Cd3SeTe2 (P3m1), +1% uniaxial strain along [0001]; r²SCAN; strain averaged over the two transverse directions -0.313 %